TaZrC (R3m, no. 160) was studied in SevenNet-0 (machine-learned potential), where its volume equals 15.4 Å³ per atom.

Ga3AlP3As (Cm, no. 8) was studied in GGA-PBE, where its volume equals 21.7 Å³ per atom.

ZnCu3O4 (Pmm2, no. 25) was studied in GGA-PBEsol, where its volume equals 10.7 Å³ per atom.

Within LDA, ScPbPCl2 (P-6m2) is found to have a volume of 32.2 Å³ per atom.